Simulation summary

Q: What does rev-vdW-DF2 give for an ordered monolayer of the carboxylic acid C12H24O3 (R-COOH → RCOO* + H*, R = 11-hydroxyundecyl, H* on a surface anion) on unmodified ZrO2(-111) in the monoclinic phase (4.51 molecules/nm², 2 per cell) (remark: this kind of calculation missed its lab check)?
A: The monolayer thickness (from the uncoated surface's top atom to the molecules', not counting H) is 12.9 Å.

Q: What does rev-vdW-DF2 give for an ordered monolayer of the amine C8H19N (R-NH2 → RNH2*, R = octyl) on α-Al2O3 (surface orientation (1-102), no adsorbates) (2.74 molecules/nm², 2 per cell) (remark: this kind of calculation missed its lab check)?
A: The monolayer thickness (from the uncoated surface's top atom to the molecules', not counting H) is 6.7 Å.

Task: estimate the rev-vdW-DF2 result for an ordered monolayer of the amine C8H19N (R-NH2 → RNH2*, R = octyl) on pristine AlN(10-10) (3.24 molecules/nm², 1 per cell) (remark: this kind of calculation missed its lab check; protons moved, so the layer isn't quite the equation's product).
Answer: monolayer thickness (from the uncoated surface's top atom to the molecules', not counting H) 7.7 Å

Q: What does rev-vdW-DF2 give for an ordered monolayer of the alcohol C10H5F17O (R-OH → RO* + H*, R = 1H,1H,2H,2H-perfluorodecyl, H* on a surface anion) on bare rutile TiO2(110) (2.61 molecules per nm², 1 per cell) (remark: this kind of calculation missed its lab check; sensitive to the slab's thickness)?
A: The monolayer thickness (from the uncoated surface's top atom to the molecules', not counting H) is 10.2 Å.